Computed values

the tungsten niobium aluminum nitride WNbAlN₃ (P-6) was studied in r²SCAN+rVV10, where its density of states within about 0.4 eV of the Fermi level equals 0.244 states/eV per atom.

Within PBE+SOC, the zirconium titanium nitride ZrTi₅N₆ (C2/m) is found to have a density of states within about 0.4 eV of the Fermi level of 0.426 states/eV per atom.

AuIn intermetallic (P3m1) (-3% biaxial strain in the (0001) plane) was studied in PBE+D3, where its density of states within about 0.4 eV of the Fermi level equals 0.338 states/eV per atom.

Within DFT-PBEsol, the hafnium titanium nickel silicide Hf₂TiNiSi₈ (Pm) (+4.5% biaxial strain in the (001) plane, other dimensions held) is found to have a density of states within about 0.4 eV of the Fermi level of 0.325 states/eV per atom, an energy relative to the unstrained cell of 46.57 meV/atom and a mean in-plane stress, positive in tension of 10.24 GPa.

Within LDA (VWN), CaMn2Pb2 (I4/mmm) (spins alternating (001) planes) is found to have a density of states within about 0.4 eV of the Fermi level of 0.816 states/eV per atom and a largest spin moment on one atom of 3.568 μB.

CrTi₆C₄Al (P-6m2) (+1% biaxial strain in the (0001) plane) was studied in DFT-PBE, where its density of states within about 0.4 eV of the Fermi level equals 0.443 states/eV per atom, its spin polarisation near the Fermi level equals 5.52 %, its largest spin moment on one atom equals 2.598 μB, its energy relative to the unstrained cell equals 2.793 meV/atom and its mean in-plane stress, positive in tension equals 3.707 GPa.

Within DFT-r2SCAN, the molybdenum vanadium sulfide MoV₃S₈ (C2/m) is found to have a density of states within about 0.4 eV of the Fermi level of 0.753 states/eV per atom.

Within DFT-r2SCAN, the niobium titanium oxide NbTiO₄ (Pc) (remark: doubtful) is found to have a density of states within about 0.4 eV of the Fermi level of 0.385 states/eV per atom and a spin polarisation near the Fermi level of 88.69 %.

simple cubic Ge (Pm-3m) was studied in DFT-PBE, where its density of states within about 0.4 eV of the Fermi level equals 0.485 states/eV per atom and its highest zone-centre vibration of the computed cell equals 138.6 cm⁻¹.

Pt3Ni3GeSi5 (Pm) was studied in DFT-PBEsol (remark: doubtful), where its density of states within about 0.4 eV of the Fermi level equals 0.265 states/eV per atom.

Hf₂NbSiO₈ (P-4m2) (at 1.5 GPa) was studied in DFT-PBEsol (remark: doubtful), where its density of states within about 0.4 eV of the Fermi level equals 0.221 states/eV per atom.

hP12-WB₂ (+1% biaxial strain in the (10-10) plane) was studied in DFT-PBE, where its density of states within about 0.4 eV of the Fermi level equals 0.293 states/eV per atom, its energy relative to the unstrained cell equals 4.100 meV/atom and its mean in-plane stress, positive in tension equals 7.036 GPa.

CoAgCu (P3m1) was studied in DFT-r2SCAN, where its density of states within about 0.4 eV of the Fermi level equals 0.542 states/eV per atom and its largest spin moment on one atom equals 2.043 μB.

Within DFT (LDA), the titanium molybdenum nitride TiMoN (C2) is found to have a density of states within about 0.4 eV of the Fermi level of 0.650 states/eV per atom.

ordered NbMoS₁.₅Se₂.₅ (P3m1) was studied in PBE+D3(BJ) (remark: doubtful), where its density of states within about 0.4 eV of the Fermi level equals 0.376 states/eV per atom.

AlBP₂ (P-6m2) (at 4.5 GPa) was studied in PBEsol+D3(BJ), where its density of states within about 0.4 eV of the Fermi level equals 0.282 states/eV per atom.